When a shorted capacitor of polar (Pca21) Hf0.5Zr0.5O2 (111) between Pt(111) electrodes (6 cation planes thick, ordered alloy, fcc Pt strained to fit the film, abrupt single-domain model, polarization counted from cubic fluorite, with 1/2 O removed for each outermost cation at its top interface, polarized toward the top interface) is calculated with LDA on r2SCAN+rVV10 geometries (remark: the same calculation in HSE06 missed its lab check; an electrode reconstructed), the electron injection barrier at the electrode from which the polarization points away is 2.04 eV, the n-type SBH (polarization into the interface) is 1.83 eV, the hole injection barrier at the electrode from which the polarization points away is 1.92 eV and the p-type Schottky barrier with polarisation pointing towards the interface is 2.14 eV.
When Cl on C's site next to interstitial F in 4H-SiC (P63mc) (4H polytype, charge +1, spin 1/2, on the hexagonal site of C, about C1 symmetry, nucleus: Si with 4 C at 1.87 to 1.91 Å, 3.13 Å from the atom with the most spin) is calculated with PBEsol on HSE06 geometries (remark: the isotropic part lacks core polarization), the ²⁹Si isotropic hyperfine coupling constant is -30.6 MHz and the anisotropic HF interaction constant b for ²⁹Si (defined by A∥ = a + 2b) is -1.98 MHz.
When a 5-atom Sb cluster on the bare GaAs(110) surface (lowest-energy isomer identified, without surface reaction) is calculated with DFT-PBEsol (remark: the same calculation in r2SCAN+rVV10 missed its lab check), the E$_b$/n relative to isolated adatoms (positive = attractive) is 0.79 eV, the ΔE for detaching one adatom to infinite separation on the surface is 0.54 eV, the per-atom atomisation energy of the adsorbed cluster into gas-phase atoms, leaving the clean slab is 3.01 eV and the energy cost of dividing into two surface-bound clusters with 3 and 2 atoms is 1.41 eV.
When a shorted FeCAP made of (001)-oriented Pca21 Hf$_{0.5}$Zr$_{0.5}$O$_2$ and (111)-oriented, titanium-terminated TiN electrodes (film 8 cation planes thick, ordered alloy, rock-salt TiN strained in-plane to the film, abrupt one-domain model, polarization measured against cubic fluorite, Nb-for-metal substitution in the electrode's first plane at the top interface, polarization away from the top interface) is calculated with spin-polarized r2SCAN+rVV10 on geometries relaxed without spin (remark: the same calculation in HSE06 missed its lab check; the film became distorted at an interface), the electron injection barrier at the electrode from which the polarization points away is 1.00 eV, the n-type SBH (polarization into the interface) is 0.39 eV, the hole injection barrier at the electrode from which the polarization points away is 3.58 eV and the p-type Schottky barrier with polarisation pointing towards the interface is 4.19 eV.